- Pt2AlCrO8 (platinum aluminum chromium oxide) [Immm]: r²SCAN Curie point temperature 74 K, molecular-field ordering temperature 125 K, Curie-Weiss temperature θCW 125 K, magnon bandwidth 94 meV
- NaNiRuF6 (sodium nickel ruthenium fluoride) [C2/m]: r²SCAN+U Curie point temperature 28 K, molecular-field ordering temperature 48 K, Curie-Weiss temperature θCW -29 K, magnon bandwidth 22 meV, spin wave stiffness D 101 meV Å², exchange stiffness constant Aex 0.29 pJ/m